With DFT (LDA), we obtain for a S-on-Se substitution (site 1 of 2) in trigonal Cd3Se2Te in P3m1 (1 in 18) a substitution energy of -0.18 eV. With DFT-PBEsol, we obtain for W2MoCrN4 in P-3m1 (remark: doubtful) a density of states within about 0.4 eV of the Fermi level of 0.504 states/eV per atom. Calculations on monoclinic In3AlGaP3As2 in Cm with DFT-PBE yield a density of 4.505 g/cm³, a mean distance to the nearest neighbour of 2.465 Å, a lattice constant a of 13.75 Å, a lattice constant b of 4.144 Å, a lattice constant c of 10.17 Å and a β of the conventional cell of 119.6 °. Calculations on rhombohedral GeScSbSe4 in R3m with PET-OMat-S (machine-learned potential) (remark: doubtful: it includes the strain energy of another functional's geometry) yield an energy of formation of -0.40 eV per atom.